DFT results

Calculations on ZrNb₂TaN₄ (R3m, No. 160) with PET-MAD-S 1.6 (machine-learned potential) yield a frequency of the lowest Γ-point optical mode (negative values denote imaginary frequencies) of 92.59 cm^-1.